Computed values

We ran transition-state theory on RPBE with r²SCAN+rVV10's prefactor on a nickel adatom on copper (100) (remark: the same calculation in r2SCAN+rVV10 missed its lab check on barriers; the prefactor is assumed, and may be tenfold off) and found that its adatom-surface atom exchange rate per path at 25 °C is 17 s⁻¹, its adatom-surface atom exchange rate per path at 100 °C is 3300 s⁻¹, its adatom-surface atom exchange rate per path at 250 °C is 1.3e+06 s⁻¹ and its adatom-surface atom exchange rate per path at 400 °C is 3.5e+07 s⁻¹.
When a single Cu adatom on Sb-substituted W(110) (Sb in 1/4 of the top layer) is calculated with transition-state theory on RPBE with r²SCAN+rVV10's prefactor (remark: not checked against measurements; the added element's arrangement is assumed; the prefactor is assumed, and may be tenfold off), the adatom-surface atom exchange rate per path at 25 °C is 1.8 s⁻¹, the adatom-surface atom exchange rate per path at 100 °C is 520 s⁻¹, the adatom-surface atom exchange rate per path at 250 °C is 340000 s⁻¹ and the adatom-surface atom exchange rate per path at 400 °C is 1.2e+07 s⁻¹.
We ran transition-state theory on r²SCAN+rVV10 on a molybdenum adatom on aluminum (100) (remark: this method missed its lab check on barriers; the adatom is metastable, as it's lower once it enters or rearranges the surface; functionals disagree on its spin; the prefactor is assumed, and may be tenfold off) and found that its adatom-surface atom exchange rate per path at 25 °C is 7.7e+09 s⁻¹, its adatom-surface atom exchange rate per path at 100 °C is 3.7e+10 s⁻¹ and its adatom-surface atom exchange rate per path at 250 °C is 2.4e+11 s⁻¹.
We ran transition-state theory on r²SCAN+rVV10 on a single Mo adatom on Al-substituted Ta(110) (Al in 1/4 of the top layer) (remark: not checked against measurements; the added element's arrangement is assumed; the prefactor is assumed, and may be tenfold off) and found that its adatom-surface atom exchange rate per path at 25 °C is 1.6e-14 s⁻¹, its adatom-surface atom exchange rate per path at 100 °C is 3.6e-09 s⁻¹, its adatom-surface atom exchange rate per path at 250 °C is 0.0045 s⁻¹ and its adatom-surface atom exchange rate per path at 400 °C is 11 s⁻¹.
When a single Cu adatom on Zn-substituted Mo(110) (Zn in 1/4 of the top layer) is calculated with transition-state theory on RPBE with r²SCAN+rVV10's prefactor (remark: not checked against measurements; the added element's arrangement is assumed; the prefactor is assumed, and may be tenfold off), the adatom-surface atom exchange rate per path at 25 °C is 0.15 s⁻¹, the adatom-surface atom exchange rate per path at 100 °C is 63 s⁻¹, the adatom-surface atom exchange rate per path at 250 °C is 65000 s⁻¹ and the adatom-surface atom exchange rate per path at 400 °C is 3e+06 s⁻¹.
When a single Cu adatom on two layers of pseudomorphic Al on Ru(0001) is calculated with transition-state theory on r²SCAN+rVV10 (remark: not checked against measurements; the adatom is metastable, as it's lower once it enters or rearranges the surface; the added element's arrangement is assumed; the prefactor is assumed, and may be tenfold off; only a scale, as the barrier is under 3 kT), the adatom-surface atom exchange rate per path at 25 °C is 2.7e+12 s⁻¹, the adatom-surface atom exchange rate per path at 100 °C is 2.7e+12 s⁻¹, the adatom-surface atom exchange rate per path at 250 °C is 2.7e+12 s⁻¹ and the adatom-surface atom exchange rate per path at 400 °C is 2.7e+12 s⁻¹.
When an individual Cu adatom on top of the second pseudomorphic Cu layer on Ir(111) is calculated with transition-state theory on r²SCAN+rVV10 (remark: not checked against measurements; the program warned about an electronic state; the added element's arrangement is assumed; the prefactor is assumed, and may be tenfold off), the adatom-surface atom exchange rate per path at 25 °C is 280000 s⁻¹, the adatom-surface atom exchange rate per path at 100 °C is 6.7e+06 s⁻¹, the adatom-surface atom exchange rate per path at 250 °C is 2.6e+08 s⁻¹ and the adatom-surface atom exchange rate per path at 400 °C is 2e+09 s⁻¹.